DFT results

hydroxylated α-Al2O3(0001) slab carrying 15.3 bridging OH groups per square nanometer of surface, C atom (in C6H15O3Si; bonded to 3 H and C; one of 3 alike) of the adsorbed product of the step O-H* + Si(OEt)4 → O-Si(OEt)3* + EtOH, 0.73 nm⁻² coverage
functional: PBEsol ΔSCF on r²SCAN+rVV10 geometries
remark: its lab check passed, but had no case like this; the product may have lower forms
C 1s core-level binding energy (CLBE, from the surface's pre-adsorption vacuum level, aligned to one measured peak): 289.86 eV

the gas-phase reaction Co(SiCl3)(CO)4 → Co(CO)4 + SiCl3
functional: a collision-limit estimate on ωB97M-V//PBE0-D3(BJ)
remark: not checked against measurements
upper-limit estimate of log10(k∞ / s⁻¹) at T = 200 °C: -6.7
upper-limit estimate of log10(k∞ / s⁻¹) at T = 300 °C: -1.9
upper-limit estimate of log10(k∞ / s⁻¹) at T = 400 °C: 1.5